Computed values

Task: estimate the MS2 result for CsKSnCl6 (space group F-43m) (remark: doubtful).
Answer: hole mass (harmonic mean over directions) 1.786 m_e

Task: estimate the r2SCAN result for Hf3N2O3 (space group Cmcm) (+2.25% [001] uniaxial strain, lateral dimensions fixed).
Answer: hole mass (harmonic mean over directions) 0.975 m_e, energy relative to the unstrained cell 6.821 meV/atom and uniaxial stress, positive in tension 7.187 GPa

Q: What does PBE give for HfWO5 (space group I4mm) (remark: doubtful)?
A: The hole mass (harmonic mean over directions) is 1.633 m_e.

Task: estimate the PBE result for LuScAl2O6 (space group R32).
Answer: hole mass (harmonic mean over directions) 0.885 m_e

Q: What does revPBE give for ordered Cd0.5Zn0.5S (space group P3m1)?
A: The hole mass (harmonic mean over directions) is 0.543 m_e.

Q: What does r2SCAN give for ScSnSe2I (space group I-4m2)?
A: The hole mass (harmonic mean over directions) is 0.287 m_e.

Q: What does PBE+rVV10L+U give for ZrSi3O8 (space group C2) (remark: doubtful)?
A: The hole mass (harmonic mean over directions) is 3.617 m_e.

Q: What does GFN1-xTB (tight binding) give for a 2D sheet of WSe2?
A: The hole mass (harmonic mean over directions) is 0.810 m_e.

Q: What does PBEsol give for sinoite (Si2N2O) (ε_biax = +2.4% in the (010) plane, all other strains zero)?
A: The hole mass (harmonic mean over directions) is 1.874 m_e, the energy relative to the unstrained cell is 15.54 meV/atom and the mean in-plane stress, positive in tension is 8.878 GPa.

Q: What does TPSS give for MgMoO4 (space group I41/amd)?
A: The hole mass (harmonic mean over directions) is 3.776 m_e.

Task: estimate the optB88-vdW result for ordered WSe0.25S1.75 (space group Cm).
Answer: hole mass (harmonic mean over directions) 0.693 m_e

Q: What does PBEsol give for β-NaS (ε_biax = +3% in the (11-20) plane, all other strains zero) (remark: doubtful)?
A: The hole mass (harmonic mean over directions) is 0.930 m_e.

Task: estimate the PBE+D3(BJ) result for Mg2SiO4 (space group P-3m1) (uniaxial [0001] strain of -1%).
Answer: hole mass (harmonic mean over directions) 3.284 m_e

Q: What does mBJ give for ordered Sc0.125Ga0.5Al0.375N (space group Pm) (uniaxial [100] strain of -3%)?
A: The hole mass (harmonic mean over directions) is 0.832 m_e.

Q: What does GLLB-SC give for ordered Ga0.25In0.25Al0.5N (space group P4/mmm) (under an applied pressure of 8 GPa) (remark: doubtful)?
A: The hole mass (harmonic mean over directions) is 0.487 m_e.

Task: estimate the r2SCAN+rVV10 result for CdSnO2 (space group P4/nmm).
Answer: hole mass (harmonic mean over directions) 0.641 m_e

Task: estimate the r2SCAN+SOC result for Pb3SnTi2O9 (space group Cm) (-0.5% uniaxial strain along [010]) (remark: doubtful: the cell isn't fully relaxed).
Answer: hole mass (harmonic mean over directions) 0.658 m_e, energy relative to the unstrained cell 0.110 meV/atom and uniaxial stress, positive in tension -0.664 GPa

Task: estimate the LDA result for HfSiO4 (space group F-43m) (ε_biax = -1% in the (111) plane) (remark: doubtful).
Answer: hole mass (harmonic mean over directions) 1.954 m_e

Task: estimate the PBEsol result for KLaZr2O6 (space group I-42m) (+1.5% biaxial strain in the (100) plane).
Answer: hole mass (harmonic mean over directions) 1.323 m_e, energy relative to the unstrained cell 5.372 meV/atom and mean in-plane stress, positive in tension 4.237 GPa

Task: estimate the mBJ result for SrSnO2 (space group P4mm).
Answer: hole mass (harmonic mean over directions) 0.709 m_e

Q: What does PBE+D3(BJ) give for HfPtS4 (space group P2/m) (ε_biax = -1.5% in the (100) plane)?
A: The hole mass (harmonic mean over directions) is 0.573 m_e, the energy relative to the unstrained cell is 4.396 meV/atom and the mean in-plane stress, positive in tension is -2.326 GPa.

Q: What does r2SCAN give for Sr2ZrSnO6 (space group I4/m) (remark: doubtful)?
A: The hole mass (harmonic mean over directions) is 2.381 m_e.

Task: estimate the LDA result for zinc-blende GaP (space group F-43m) (-2% biaxial strain in the (110) plane).
Answer: hole mass (harmonic mean over directions) 0.209 m_e, energy relative to the unstrained cell 9.856 meV/atom and mean in-plane stress, positive in tension -4.080 GPa
As measured, unstrained GaP (F-43m) has a hole mass of 0.6 m_e (weighted average).

Q: What does PBEsol give for ordered ZnSn0.5Ge0.5O3 (space group R3) (ε_biax = -0.8% in the (0001) plane)?
A: The hole mass (harmonic mean over directions) is 2.149 m_e, the energy relative to the unstrained cell is 1.837 meV/atom and the mean in-plane stress, positive in tension is -3.252 GPa.

Q: What does r2SCAN give for MgScYO4 (space group Aem2) (remark: doubtful)?
A: The hole mass (harmonic mean over directions) is 1.296 m_e.

Task: estimate the TASK result for WMo3Te8 (space group Pmm2) (+1.6% biaxial strain in the (010) plane).
Answer: hole mass (harmonic mean over directions) 1.103 m_e

Task: estimate the revPBE result for ordered AlTa0.5Nb0.5S4 (space group C2) (remark: doubtful).
Answer: hole mass (harmonic mean over directions) 1.112 m_e

Task: estimate the PBEsol result for rutile TiO2 (space group P42/mnm).
Answer: hole mass (harmonic mean over directions) 2.898 m_e
As measured, TiO2 (anatase, I41/amd) has a hole mass of 0.8 m_e.

Q: What does PBE give for PbZnS2 (space group R-3m) (remark: doubtful: the gap is so narrow that the bands may be inverted)?
A: The hole mass (harmonic mean over directions) is 0.299 m_e.

Task: estimate the PBEsol result for ZnMn3O7 (space group R-3) (+2% biaxial strain in the (0001) plane, other dimensions held) (remark: doubtful).
Answer: hole mass (harmonic mean over directions) 4.804 m_e

Q: What does revPBE give for Au4NBr (space group P-43m) (remark: doubtful)?
A: The hole mass (harmonic mean over directions) is 0.557 m_e.

Task: estimate the GFN1-xTB (tight binding) result for ordered W0.5Mo0.5S0.5Se1.5 (space group Cm) (ε_biax = -2.4% in the (100) plane).
Answer: hole mass (harmonic mean over directions) 1.488 m_e